Calculated properties

Q: What does r2SCAN meta-GGA give for rhombohedral Sc2C3N6 (No. 167) (remark: doubtful)?
A: The hole mass (harmonic mean over directions) is 1.940 m_e.

Task: estimate the PBEsol+D3(BJ) result for BeGa2Te4 (I-4) (+2% biaxial strain in the (001) plane) (remark: doubtful: the result may have an error that comes from the set-up or the analysis).
Answer: hole mass (harmonic mean over directions) 0.270 m_e

Task: estimate the r2SCAN meta-GGA result for andalusite (Al2SiO5) (at 8 GPa).
Answer: hole mass (harmonic mean over directions) 3.251 m_e and median energy of the optical transitions 14.41 eV

Task: estimate the r2SCAN meta-GGA result for orthorhombic ScInSi2O7 (No. 74) (-3% biaxial (001) strain at constant perpendicular cell length) (remark: doubtful).
Answer: hole mass (harmonic mean over directions) 1.110 m_e